Computed values

ScNb2VB4 (space group No. 38) was studied in GGA-PBEsol, where its DOS within ~0.2 eV of E_F equals 0.470 states/eV per atom.
Within revPBE, the (010) surface of W4Mo (space group Fmmm) (9.0 Å film) (remark: doubtful) is found to have a DOS within ~0.2 eV of E_F of 0.815 states/eV per atom.
Within optB88-vdW, the (11-20) surface of HfZrN2 (space group P-6m2) (9.4 Å film) is found to have a DOS within ~0.2 eV of E_F of 0.452 states/eV per atom.
MnFeCoNi (space group No. 25) was studied in r2SCAN+rVV10, where its DOS within ~0.2 eV of E_F equals 0.730 states/eV per atom, its Fermi velocity averaged over the Fermi surface equals 3.329 10⁵ m/s, its DOS spin polarization near E_F equals -49.15 % and its max. atomic spin moment m_s equals 3.254 Bohr magnetons.